Relaxed structures from a DFT study of CuPd (Pm-3m); in shear on (110) along [1-11]

They can include metastable forms, forms that only their symmetry keeps from distorting, and reference structures, such as a clean host or a free molecule. Many lattices were held, and may come from another functional.

The crystal (CuPd), relaxed in r2SCAN with its shear strain held at 1.4% and its other strains free:
{"group": "P-1", "cell": {"a": 2.957, "b": 2.979, "c": 3.003, "alpha": 89.91, "beta": 89.99, "gamma": 89.9}, "sites": [["Cu", "1a", 0, 0, 0], ["Pd", "1h", 0.5, 0.5, 0.5]]}

The crystal (CuPd), relaxed in r2SCAN with its shear strain held at 3.5% and its other strains free:
{"group": "P-1", "cell": {"a": 2.927, "b": 2.972, "c": 3.043, "alpha": 89.81, "beta": 89.98, "gamma": 89.76}, "sites": [["Cu", "1a", 0, 0, 0], ["Pd", "1h", 0.5, 0.5, 0.5]]}

The crystal (CuPd), relaxed in r2SCAN with its shear strain held at 7% and its other strains free:
{"group": "P-1", "cell": {"a": 2.883, "b": 2.945, "c": 3.12, "alpha": 89.72, "beta": 89.94, "gamma": 89.6}, "sites": [["Cu", "1a", 0, 0, 0], ["Pd", "1h", 0.5, 0.5, 0.5]]}

The crystal (CuPd), relaxed in r2SCAN with its shear strain held at 10.5% and its other strains free:
{"group": "P-1", "cell": {"a": 2.845, "b": 2.907, "c": 3.205, "alpha": 89.72, "beta": 89.91, "gamma": 89.53}, "sites": [["Cu", "1a", 0, 0, 0], ["Pd", "1h", 0.5, 0.5, 0.5]]}

The crystal (CuPd), relaxed in r2SCAN with its shear strain held at 8.75% and its other strains free:
{"group": "P-1", "cell": {"a": 2.864, "b": 2.927, "c": 3.162, "alpha": 89.72, "beta": 89.93, "gamma": 89.56}, "sites": [["Cu", "1a", 0, 0, 0], ["Pd", "1h", 0.5, 0.5, 0.5]]}

The crystal (CuPd), relaxed in r2SCAN with its shear strain held at 7.88% and its other strains free:
{"group": "P-1", "cell": {"a": 2.873, "b": 2.936, "c": 3.141, "alpha": 89.72, "beta": 89.93, "gamma": 89.58}, "sites": [["Cu", "1a", 0, 0, 0], ["Pd", "1h", 0.5, 0.5, 0.5]]}

The crystal (CuPd), relaxed in r2SCAN with its shear strain held at 14% and its other strains free:
{"group": "P-1", "cell": {"a": 2.816, "b": 2.85, "c": 3.304, "alpha": 89.83, "beta": 89.93, "gamma": 89.67}, "sites": [["Cu", "1a", 0, 0, 0], ["Pd", "1h", 0.5, 0.5, 0.5]]}

The crystal (CuPd), relaxed in r2SCAN with its shear strain held at 12.25% and its other strains free:
{"group": "P-1", "cell": {"a": 2.829, "b": 2.884, "c": 3.25, "alpha": 89.74, "beta": 89.9, "gamma": 89.53}, "sites": [["Cu", "1a", 0, 0, 0], ["Pd", "1h", 0.5, 0.5, 0.5]]}

The crystal (CuPd), relaxed in r2SCAN with its shear strain held at 11.81% and its other strains free:
{"group": "P-1", "cell": {"a": 2.832, "b": 2.892, "c": 3.238, "alpha": 89.72, "beta": 89.9, "gamma": 89.52}, "sites": [["Cu", "1a", 0, 0, 0], ["Pd", "1h", 0.5, 0.5, 0.5]]}

The crystal (CuPd), relaxed in r2SCAN with its shear strain held at 11.37% and its other strains free:
{"group": "P-1", "cell": {"a": 2.836, "b": 2.897, "c": 3.227, "alpha": 89.71, "beta": 89.9, "gamma": 89.53}, "sites": [["Cu", "1a", 0, 0, 0], ["Pd", "1h", 0.5, 0.5, 0.5]]}

The crystal (CuPd), relaxed in PBEsol with its shear strain held at 1.4% and its other strains free:
{"group": "P-1", "cell": {"a": 2.939, "b": 2.961, "c": 2.985, "alpha": 89.92, "beta": 90.0, "gamma": 89.92}, "sites": [["Cu", "1a", 0, 0, 0], ["Pd", "1h", 0.5, 0.5, 0.5]]}

The crystal (CuPd), relaxed in PBEsol with its shear strain held at 3.5% and its other strains free:
{"group": "P-1", "cell": {"a": 2.909, "b": 2.95, "c": 3.027, "alpha": 89.84, "beta": 89.99, "gamma": 89.8}, "sites": [["Cu", "1a", 0, 0, 0], ["Pd", "1h", 0.5, 0.5, 0.5]]}

The crystal (CuPd), relaxed in PBEsol with its shear strain held at 7% and its other strains free:
{"group": "P-1", "cell": {"a": 2.867, "b": 2.921, "c": 3.104, "alpha": 89.76, "beta": 89.95, "gamma": 89.66}, "sites": [["Cu", "1a", 0, 0, 0], ["Pd", "1h", 0.5, 0.5, 0.5]]}

The crystal (CuPd), relaxed in PBEsol with its shear strain held at 10.5% and its other strains free:
{"group": "P-1", "cell": {"a": 2.83, "b": 2.881, "c": 3.19, "alpha": 89.77, "beta": 89.93, "gamma": 89.61}, "sites": [["Cu", "1a", 0, 0, 0], ["Pd", "1h", 0.5, 0.5, 0.5]]}

The crystal (CuPd), relaxed in PBEsol with its shear strain held at 14% and its other strains free:
{"group": "P-1", "cell": {"a": 2.804, "b": 2.817, "c": 3.295, "alpha": 89.93, "beta": 89.97, "gamma": 89.87}, "sites": [["Cu", "1a", 0, 0, 0], ["Pd", "1h", 0.5, 0.5, 0.5]]}

The crystal (CuPd), relaxed in PBEsol with its shear strain held at 8.75% and its other strains free:
{"group": "P-1", "cell": {"a": 2.847, "b": 2.903, "c": 3.146, "alpha": 89.76, "beta": 89.94, "gamma": 89.63}, "sites": [["Cu", "1a", 0, 0, 0], ["Pd", "1h", 0.5, 0.5, 0.5]]}

The crystal (CuPd), relaxed in RPBE with its shear strain held at 1.4% and its other strains free:
{"group": "P-1", "cell": {"a": 3.022, "b": 3.045, "c": 3.07, "alpha": 89.93, "beta": 89.99, "gamma": 89.92}, "sites": [["Cu", "1a", 0, 0, 0], ["Pd", "1h", 0.5, 0.5, 0.5]]}

The crystal (CuPd), relaxed in RPBE with its shear strain held at 3.5% and its other strains free:
{"group": "P-1", "cell": {"a": 2.991, "b": 3.036, "c": 3.112, "alpha": 89.84, "beta": 89.99, "gamma": 89.8}, "sites": [["Cu", "1a", 0, 0, 0], ["Pd", "1h", 0.5, 0.5, 0.5]]}

The crystal (CuPd), relaxed in RPBE with its shear strain held at 7% and its other strains free:
{"group": "P-1", "cell": {"a": 2.947, "b": 3.007, "c": 3.191, "alpha": 89.75, "beta": 89.94, "gamma": 89.65}, "sites": [["Cu", "1a", 0, 0, 0], ["Pd", "1h", 0.5, 0.5, 0.5]]}

The crystal (CuPd), relaxed in RPBE with its shear strain held at 14% and its other strains free:
{"group": "P-1", "cell": {"a": 2.881, "b": 2.904, "c": 3.384, "alpha": 89.89, "beta": 89.95, "gamma": 89.8}, "sites": [["Cu", "1a", 0, 0, 0], ["Pd", "1h", 0.5, 0.5, 0.5]]}

The crystal (CuPd), relaxed in RPBE with its shear strain held at 8.75% and its other strains free:
{"group": "P-1", "cell": {"a": 2.927, "b": 2.988, "c": 3.234, "alpha": 89.74, "beta": 89.93, "gamma": 89.61}, "sites": [["Cu", "1a", 0, 0, 0], ["Pd", "1h", 0.5, 0.5, 0.5]]}

The crystal (CuPd), relaxed in RPBE with its shear strain held at 12.25% and its other strains free:
{"group": "P-1", "cell": {"a": 2.894, "b": 2.939, "c": 3.328, "alpha": 89.79, "beta": 89.92, "gamma": 89.62}, "sites": [["Cu", "1a", 0, 0, 0], ["Pd", "1h", 0.5, 0.5, 0.5]]}

The crystal (CuPd), relaxed in RPBE with its shear strain held at 11.37% and its other strains free:
{"group": "P-1", "cell": {"a": 2.901, "b": 2.956, "c": 3.301, "alpha": 89.75, "beta": 89.92, "gamma": 89.59}, "sites": [["Cu", "1a", 0, 0, 0], ["Pd", "1h", 0.5, 0.5, 0.5]]}

The crystal (CuPd), relaxed in RPBE with its shear strain held at 10.5% and its other strains free:
{"group": "P-1", "cell": {"a": 2.91, "b": 2.966, "c": 3.279, "alpha": 89.75, "beta": 89.93, "gamma": 89.6}, "sites": [["Cu", "1a", 0, 0, 0], ["Pd", "1h", 0.5, 0.5, 0.5]]}

The crystal (CuPd), relaxed in RPBE with its shear strain held at 9.63% and its other strains free:
{"group": "P-1", "cell": {"a": 2.918, "b": 2.978, "c": 3.256, "alpha": 89.74, "beta": 89.93, "gamma": 89.58}, "sites": [["Cu", "1a", 0, 0, 0], ["Pd", "1h", 0.5, 0.5, 0.5]]}
